DFT results

formula  space group  theory  formation energy [eV per atom]
CaRh2B2  Fddd, No. 70  r2SCAN  -0.7
Li2TcO3  C2/m  r2SCAN  -2.0
Ba2Mg3As2Te2  P2/m, No. 10  r²SCAN+rVV10  -1.3
YCu2O4  I41/a, No. 88  PBE  -1.7